clean Cu(110) surface, butanethiol adsorbed, 1.08 nm² surface unit cell by r2SCAN+rVV10 => shortest S–Cu distance between the molecule and the surface (S in the molecule, Cu in the surface) 2.25 Å, net molecular charge in the adsorbed state (Bader partitioning) -0.01 e